Within MACE-MPA-0 (machine-learned potential), rhombohedral NaInO₂ (sodium indate) (space group R3̄m, #166) is found to have a volume of 13 Å³ per atom.